Computed values

According to r2SCAN on r2SCAN+rVV10 geometries, a surface Ir atom (bonded to 9 Ir, and to C of the adsorbate; 1.2 Å below the adsorbate-free surface's top heavy atom) beside intact adsorbed hexafluoroacetylacetone (enol) on Ir(111)-(2×2)-O (θ = 1/4, fcc sites) (coverage = 0.98/nm2) (remark: a bond of the surface opens) has a ground-state Bader charge of Ir of 0.08 e and a Q_Bader of Ir (final state, incl. core-hole charge) of -0.10 e. At the r2SCAN+rVV10 level, lone Ir adatom on a suspended 1H-MoS₂ sheet, one layer thick, where the three S columns around one ring are vacant (at the relaxed adatom position) shows a QTAIM charge of Ir of -0.65 e, a Hirshfeld spin moment of Ir of 0.38 μB, a net magnetic moment (spin) of 1 μB and a minimum Ir–Mo distance of 2.40 angstrom.